Simulation summary

formula	system	method	Si-O distance (bond to the leaving group) [Å]	magnitude of the imaginary frequency [cm-1]	Si-O distance (forming bond) [Å]	angle between the forming bond and the bond to the leaving group [degrees]
first transition state for breaking the Si-O bond of Si(CH3)(OH)2-OSiH3 (SiCOH low-k cluster model) with OH⁻ in aqueous solution	2 further explicit waters, etchant at 1 mol/L, associative path; at this point: Si-O forms	B3LYP-D4/C-PCM	1.705	162	2.355	178